First-principles data

compound  space group  case  functional  remark  result
rhombohedral ZnInGaO4 (IGZO)  R3m  substitutional titanium impurity at the gallium site (TiGa)  DFT (r2SCAN)  -  distance from the Ti atom to its nearest neighbour, O (charge +1) 1.87 Å; displacement of the Ti atom from the lattice site (charge +1) 0.02 Å
polar orthorhombic hafnium dioxide  Pca2_1  substitutional titanium impurity at the hafnium site (TiHf)  DD-RSH-CAM  -  distance from the Ti atom to its nearest neighbour, O (charge -2) 2.15 Å; displacement of the Ti atom from the lattice site (charge -2) 0.05 Å
baddeleyite (zirconium oxide)  -  substitutional titanium impurity at the zirconium site (TiZr)  DFT (r2SCAN)  -  distance from the Ti atom to its nearest neighbour, O (charge -1) 2.02 Å; displacement of the Ti atom from the lattice site (charge -1) 0.06 Å; distance from the Ti atom to its nearest neighbour, O (charge -2) 2.09 Å; displacement of the Ti atom from the lattice site (charge -2) 0.04 Å
beta-gallia  C2/m  substitutional titanium impurity at the gallium site (TiGa), 4i Wyckoff site, 6 O neighbours, mean distance 2.00 Å  DFT (r2SCAN)  this charge state isn't settled  distance from the Ti atom to its nearest neighbour, O (charge 0) 1.95 Å; displacement of the Ti atom from the lattice site (charge 0) 0.03 Å
rhombohedral LaAlO3  R-3c  interstitial Ti  hybrid DFT (HSE06)  -  distance from the Ti atom to its nearest neighbour, O (charge +2) 1.91 Å; distance from the Ti atom to its nearest neighbour, O (charge +1) 2.01 Å; distance from the Ti atom to its nearest neighbour, O (charge 0) 2.03 Å